Computed values

strontium bismuth oxide Sr3BiO6 [R-3, #148], (11-23) facet, 2 O termination above SrO | DFT (r2SCAN) | E_vac − EF 4.3 eV
SrPt2Al intermetallic [R-3m, #166], (0001) facet, Al termination above Sr | DFT (r2SCAN) | E_vac − EF 2.9 eV
NaCl-type LaBi, (100) facet, LaBi termination above LaBi | r²SCAN+rVV10 | E_vac − EF 3.8 eV
palladium arsenide Pd2As [Cmc21, #36], (010) facet, As termination above Pd and Pd | DFT (r2SCAN) | E_vac − EF 4.9 eV